With RPBE-D3(0) on r2SCAN+rVV10 geometries, we obtain for one HF molecule on free-standing graphene with a ten-atom hole (two fused rings) whose 8 rim atoms each carry one H (remark: r2SCAN+rVV10 missed its lab check on the few such cases measured; partly strain, at r2SCAN+rVV10's lattice constant) a permeation barrier from the physisorbed state of 0.256 eV.

With HSE06 hybrid DFT, we obtain for an O vacancy with added 2 H near the interface of nitrided SiO2 on the polar faces of 4H-SiC (0.9 Å into the amorphous SiO2 from interface 1, the Si face, (0001), of 4H-SiC against nitrided SiO2) (remark: one site in one model; not checked against measurements) a passivation reaction energy referenced to H$_2$ molecules, with the Fermi level at midgap of 4H-SiC (negative = exothermic) of -1.13 eV.

Calculations on an O atom (bonded to 3 In and 1 Ga; 2.88 Å from the defect) at an O vacancy (charge +2; the missing O was bonded to 1 In, 1 Ga and 1 Zn; nearest metals In at 1.9 Å, Zn at 2.0 Å, Ga at 2.5 Å, Ga at 3.1 Å and Ga at 3.3 Å) in amorphous InGaZnO$_4$ quenched at 270 K/ps with LAK on r2SCAN geometries (remark: such values missed their lab check; a learned potential made the glass) yield a ¹⁷O quadrupole coupling C_Q (eQV_zz/h) of 2.11 MHz.

With HSE06 on r2SCAN+rVV10 geometries, we obtain for an m-Hf$_{0.5}$Zr$_{0.5}$O$_2$ (001) slab in vacuum (P21/c, 6 cation layers) (alternating planes of hafnium and zirconium, uptake of 2 NH$_3$ per 27 Å² cell on each face) (remark: this method missed its lab check; sensitive to the arrangement of H; the k-mesh can miss a band edge) an E$_{vac}$ − E$_{VBM}$(bulk) on the side with the higher vacuum level of 5.34 eV and an ionization energy (IE) from the bulk VBM to the lower of the two faces' vacuum levels of 5.17 eV.

Calculations on the transition state of the gas-phase oxidative addition Ru(dmbd)(CO)2 + HCl → RuH(dmbd)Cl(CO)2 (singlet path, step 2 of 2; dmbd: 2,3-dimethylbutadiene) with ωB97X-D3(BJ) yield a chlorine–hydrogen distance for the bond that the reaction cleaves of 1.62 Å, a Cl-H MBO (bond broken on reaction) of 0.39, a distance between the Ru and Cl atoms that become bonded in the reaction of 2.50 Å, a bond order (Mayer) of the Ru–Cl bond formed on going from reactants to products of 0.59, a distance between the Ru and H atoms that become bonded in the reaction of 1.66 Å and a bond order (Mayer) of the Ru–H bond formed on going from reactants to products of 0.49.

Calculations on the gas-phase reaction ScCl3(PMe3) → ScCl3 + PMe3 with a collision-limit estimate on CCSD(T)//PBE0-D3(BJ) (remark: not checked against measurements) yield a maximum possible log10 k∞ at 200 °C, k∞ in s⁻¹ of 0.9, a maximum possible log10 k∞ at 300 °C, k∞ in s⁻¹ of 4.0 and a maximum possible log10 k∞ at 400 °C, k∞ in s⁻¹ of 6.1.

Calculations on an In atom (bonded to 6 O; 2.67 Å from the defect) at interstitial H (charge -1; as a hydroxyl; nearest metals In at 2.7 Å, In at 2.7 Å, In at 2.9 Å, In at 3.0 Å and Ga at 3.0 Å) in amorphous mixed oxide of indium, gallium and zinc in the atomic proportions 3:1:1 with r2SCAN meta-GGA (remark: such values missed their lab check, which had only other elements; a learned potential made the glass; metals trap two of the electrons, and in HSE06 such forms are almost never as stable as charge +1) yield a nuclear quadrupole interaction constant C_Q(¹¹⁵In) of -84 MHz and an EFG asymmetry parameter η of 0.65.

With DFT (PBEsol), we obtain for lanthanum-doped Hf$_{0.5}$Zr$_{0.5}$O$_2$, monoclinic P21/c polymorph, 6.25% cation-site substitution, 1.56% of O sites vacant as compensation (coherent with the (111) plane of the polar phase at 0% biaxial strain, in its own most stable orientation, one SQS supercell (Hf$_{15}$Zr$_{15}$La$_2$O$_{63}$)) (remark: not checked against measurements; the monoclinic phase is strongly distorted) a pseudocubic lattice parameter, shortest axis of 4.940 Å, an intermediate pseudocubic lattice parameter of 5.087 Å and a largest pseudocubic lattice parameter of 5.294 Å.